Calculated properties

Compound & System & Theory & Remark & Lower principal value of the electrode's lattice-mismatch strain when fitted to the film (positive if stretched) [%] & Maximum in-plane principal strain applied to the electrode to match the film (positive for tension) [%] \\
\hline
short-circuited Pd(001)/BaTiO$_{3}$(001)/Pd(001) capacitor with a tetragonal P4mm film & 17 cation planes thick, ending in BaO, fcc Pd strained to fit the film, abrupt single-domain model & r²SCAN+rVV10 & not checked against measurements & 1.7 & 1.7 \\
P4mm BaTiO$_{3}$(001) ferroelectric capacitor with SrO-terminated SrMoO$_{3}$(001) top and bottom electrodes in short circuit & abrupt interfaces, cubic-phase perovskite SrMoO$_{3}$ strained to match a single-domain, TiO$_{2}$-terminated film of 17 cation planes & r²SCAN+rVV10 & not checked against measurements & -0.4 & -0.4 \\
TiC/o-Hf$_{0.5}$Zr$_{0.5}$O$_{2}$/TiC stack in short circuit ((001)-oriented Pca2_1 film, Ti-terminated (111) electrodes) & abrupt monodomain MFM stack, ordered alloy of 8 cation layers, rs-TiC strained to the ferroelectric's lattice, P with respect to cubic fluorite & r²SCAN+rVV10 & not checked against measurements & -1.1 & -0.8 \\
short-circuited capacitor of tetragonal P4mm PbTiO$_{3}$(001) with Rh-terminated RhAl(001) electrodes & TiO$_{2}$-terminated film of 17 cation planes, RhAl electrodes (CsCl structure) coherently strained to the film, sharp interfaces, monodomain & r²SCAN+rVV10 & not checked against measurements & -7.8 & -7.8 \\